Simulation summary

hafnium molybdenum tungsten nitride Hf3Mo2WN6 in P-62m | vdW-DF-C09 | density of states within about 0.4 eV of the Fermi energy: 0.474 states/eV per atom
indium gallium arsenide InGa3As4 in Amm2, Zn_In defect, 1 in 4 | PBE | substitution energy E_sub: 0.29 eV